* amorphous InGaZnO4, Ga atom (bonded to 4 O; 2.86 Å from the defect) at an O vacancy holding two H (charge +2; as one H on metal and a hydroxyl; the missing O was bonded to 3 In; nearest metals In at 2.0 Å, In at 2.1 Å, In at 2.3 Å, Zn at 3.1 Å and In at 3.2 Å): DFT-r2SCAN (remark: such values missed their lab check; a learned potential made the glass) ⁷¹Ga NMR quadrupolar coupling parameter C_Q -18.7 MHz, asymmetry parameter η of the electric field gradient tensor 0.11